Simulation summary

Calculations on the band of the antisymmetric N-H stretch of NH2 bonded to Si (the higher in wavenumber of 2 such; one mode per cell) at the reacting site after the step N-H* + SiMe3(NMe2) → N-SiMe3* + HNMe2 on amorphous Si3N4 at surface coverages of 4.3 nm⁻² for NH2 and 4.3 nm⁻² for NH (simulation cell of 1.2 nm²) with DFT-PBEsol (remark: not checked against measurements; one small patch, and a learned potential made the glass; the product may have lower forms) yield an IIR per cell (E ⊥ surface) of 4.0 km/mol.
With r2SCAN+rVV10, we obtain for the band of the bend of NH bonded to C and Hf (mixed with the rock of CH3 bonded to N; the higher in wavenumber of 2 such; one mode per cell) at the reacting site after the step O-HfCl3* + MeNH2 → O-HfCl2(NHMe)* + HCl (earlier: HfCl4 binds at O-H and loses Cl as HCl) on OH-terminated α-cristobalite SiO2(101) with 4.9 single Si-OH groups per nm² (simulation cell of 1.6 nm²) (remark: not checked against measurements; the product may have lower forms) an IIR per cell (E ⊥ surface) of 0.3 km/mol.
Calculations on the band of the rock of CH2 bonded to C and Ru (mixed with the rock of CH3 bonded to C; C-C stretch of CH3 bonded to C; the higher in wavenumber of 2 such; one mode per cell) at the reacting site after the step Ru(dmbd)(CO)3 → Ru(dmbd)(CO)2* + CO* (dmbd = 2,3-dimethylbutadiene) on uncovered (110) face of molybdenum (simulation cell of 1.1 nm²) with r2SCAN+rVV10 (remark: not checked against measurements; the product may have lower forms) yield an IIR per cell (E ⊥ surface) of 0.2 km/mol.
Calculations on the band of the N-C stretch of CH2 bonded to C and N (mixed with the N-C stretch of CH3 bonded to N; one mode per cell) at the reacting site after the step Si-H* + Hf(NEtMe)4 → Si-NEtMe* + HfH(NEtMe)3 on 2×1-reconstructed (100) face of silicon with one hydrogen atom chemisorbed on every dimer atom (simulation cell of 1.2 nm²) with rev-vdW-DF2 (remark: not checked against measurements; the product may have lower forms) yield an IIR per cell (E ⊥ surface) of 1.7 km/mol.
Calculations on the band of the Hf-O stretch of O bonded to Hf and Mo (mixed with the antisymmetric Hf-O stretch of O bonded to three Hf and Mo; Mo-O stretch of O bonded to three Hf and Mo; one mode per cell) at the reacting site before the step O-H* + O-MoO2Cl* → (O)2MoO2* + HCl (earlier: MoO2Cl2 binds at O-H and loses Cl as HCl) on hydroxylated (-111) surface of monoclinic HfO2 with 2.3 terminal OH/nm² and 2.3 bridging OH/nm² (simulation cell of 1.3 nm²) with r2SCAN+rVV10 (remark: not checked against measurements; other bonds also changed, which the equation doesn't show) yield an IIR per cell (E ⊥ surface) of 7.5 km/mol.